DFT results

Within PBEsol, BaCu2SiSe2Te2 (C2) (remark: doubtful) is found to have a static relative permittivity of 13.
ilmenite-type ZnGeO3 (R-3) (+2.4% biaxial strain in the (0001) plane) was studied in r2SCAN, where its static relative permittivity equals 16.
Within PBEsol, MgLi2SiSe4 (I-42m) is found to have a static relative permittivity of 8.
Ca4BiTe2I (I4/mmm, No. 139) was studied in r2SCAN, where its static relative permittivity equals 13.
Within r²SCAN+D3(BJ)-ATM, InSiO3 (P-31m) is found to have a static relative permittivity of 7.
Within PBEsol, MgLu2GeO6 (R3) (-2.4% biaxial strain in the (0001) plane) is found to have a static relative permittivity of 13.
Mg3Se2Te (I-4m2, No. 119) was studied in PBEsol, where its static relative permittivity equals 8.
Na2Ga2OSe3 (C2, No. 5) (uniaxially strained by +0.5% along [010]) was studied in PBEsol, where its static relative permittivity equals 11.